First-principles data

| compound | space group | functional | result |
|---|---|---|---|
| tetragonal MgCaSr4 | P4/mmm, no. 123 | r2SCAN | average Bader volume per Sr atom 38.7 Å3; average Bader volume per Ca atom 70.5 Å3; average Bader volume per Mg atom 61.9 Å3 |
| Zr6Cu5Ga | Immm | r2SCAN | average Bader volume per Zr atom 15.9 Å3; average Bader volume per Cu atom 18.9 Å3; average Bader volume per Ga atom 21.6 Å3 |
| Zr6GaSb2 | P-62m | r2SCAN | average Bader volume per Zr atom 18.5 Å3; average Bader volume per Ga atom 23.7 Å3; average Bader volume per Sb atom 31.7 Å3 |
| orthorhombic Au3NiY2 | Pmm2, no. 25 | r2SCAN | average Bader volume per Y atom 15.2 Å3; average Bader volume per Ni atom 17.2 Å3; average Bader volume per Au atom 25.8 Å3 |
| tetragonal AlBiO3 | P4mm, no. 99 | r2SCAN | average Bader volume per Bi atom 17.2 Å3; average Bader volume per Al atom 3.4 Å3; average Bader volume per O atom 12.8 Å3 |
| Pt9ZnIn2 | P4/mmm | r2SCAN | average Bader volume per Pt atom 17.0 Å3; average Bader volume per Zn atom 9.8 Å3; average Bader volume per In atom 12.7 Å3 |
| monoclinic C27H18Br2 | C2, no. 5 | r²SCAN+rVV10 | average Bader volume per C atom 11.3 Å3; average Bader volume per H atom 6.8 Å3; average Bader volume per Br atom 36.2 Å3 |
| tetragonal Ag2Cs3Br7 | I4/mmm, no. 139 | r²SCAN+rVV10 | average Bader volume per Cs atom 37.8 Å3; average Bader volume per Ag atom 17.0 Å3; average Bader volume per Br atom 35.8 Å3 |